TaC, (11-20) film, about 8 Å thick, with Nb for the outermost Ta | DFT (PBEsol) (remark: doubtful) | density of states within about 0.2 eV of the Fermi level 0.380 states/eV per atom
tetragonal Hf2CN(110) slab (#123), film thickness 9.1 Å | DFT (LDA) | density of states within about 0.2 eV of the Fermi level 0.190 states/eV per atom